First-principles data

Formula & Space group & System & Method & Remark & Strain energy [meV/atom] \\
\hline
SnHfS$_2$Te$_2$ & P-3m1, no. 164 & +1% biaxial strain parallel to (0001) & r2SCAN+D3(BJ) & doubtful & 2.026 \\